Simulation summary

| compound | symmetry | case | method | remark | result |
|---|---|---|---|---|---|
| tetragonal CoCuAl | I4mm, #107 | +1.5% [100] uniaxial strain, lateral dimensions fixed | DFT (r2SCAN) | - | average nearest-neighbor distance 2.444 Å; shortest center-to-vertex distance in the Cu coordination polyhedron 2.497 Å; longest Cu bond length in the first coordination shell 2.882 Å |
| orthorhombic NaCuSe | Cmme, #67 | +2% (001) biaxial strain, out-of-plane dimension fixed | DFT (PBEsol) | - | average nearest-neighbor distance 2.501 Å; shortest center-to-vertex distance in the Cu coordination polyhedron 2.259 Å; longest Cu bond length in the first coordination shell 2.259 Å |
| hexagonal Nb₄Ga₃ | P6/mmm, #191 | +1% [11̄00] uniaxial strain, lateral dimensions fixed | DFT (r2SCAN) | - | average nearest-neighbor distance 2.618 Å; shortest center-to-vertex distance in the Ga coordination polyhedron 2.569 Å; longest Ga bond length in the first coordination shell 2.923 Å |
| tetragonal ordered In₀.₈Al₀.₂P₀.₆As₀.₄ | I4̄m2, #119 | using the In₄AlP₃Sb₂ cell parameters | DFT (r2SCAN) | - | average nearest-neighbor distance 2.616 Å; As-site bond length averaged over the 4 nearest neighbours 2.636 Å |
| tetragonal ordered FeS₀.₅Te₀.₁₂₅Se₀.₃₇₅ | I4mm, #107 | +3.6% [100] uniaxial strain, lateral dimensions fixed | r2SCAN+D3(BJ) | - | average nearest-neighbor distance 2.186 Å; shortest center-to-vertex distance in the Fe coordination polyhedron 2.127 Å; longest Fe bond length in the first coordination shell 2.644 Å |
| orthorhombic Ni₄InSn₂Sb | Pmm2, #25 | using the Au₄InSn₂Sb cell parameters | DFT (r2SCAN) | doubtful: a control may not isolate what it is meant to, or may not be quite as described | average nearest-neighbor distance 2.570 Å; Ni-site bond length averaged over the 9 nearest neighbours 2.807 Å |
| tetragonal Ti₂TaMo | P4/mmm, #123 | using the Ti₂TaFe cell parameters | DFT (r2SCAN) | - | average nearest-neighbor distance 2.668 Å; Mo-site bond length averaged over the 8 nearest neighbours 2.619 Å |
| monoclinic Cd₃Zn₈ | C2/m, #12 | using the Au₃Zn₈ cell parameters | DFT (PBEsol) | - | average nearest-neighbor distance 2.706 Å; Cd-site bond length averaged over the 12 nearest neighbours 2.749 Å |